DFT results

Q: What does DFT-r2SCAN give for AgBi2O4 (P4/ncc) (at 600 K)?
A: The median free path of the heat carriers is 16 nm, the median speed of heat-carrying phonons is 1.6 km/s and the median relaxation time τ of the heat carriers is 9.4 ps.

Q: What does DFT-r2SCAN give for Pd2ZrO6 (P-31m) (at 300 K)?
A: The median free path of the heat carriers is 70 nm, the median speed of heat-carrying phonons is 3.4 km/s and the median relaxation time τ of the heat carriers is 17 ps.

Task: estimate the DFT-r2SCAN result for MgCr5S8 (I-4m2) (at 600 K).
Answer: median free path of the heat carriers 45 nm, median speed of heat-carrying phonons 3.2 km/s and median relaxation time τ of the heat carriers 13 ps

Task: estimate the DFT-r2SCAN result for NiAlS₂ (I2₁2₁2₁) (at 300 K).
Answer: median free path of the heat carriers 58 nm, median speed of heat-carrying phonons 2.9 km/s and median relaxation time τ of the heat carriers 18 ps